Calculated properties

At the DFT (PBEsol) level, ordered AlP₀.₅As₀.₅ (space group #156) (+0.75% biaxial strain parallel to (0001)) shows an atomic volume of 21.9 A^3/atom. At the DFT-LDA level, MgPbSSe (space group #156) shows an atomic volume of 29.9 A^3/atom.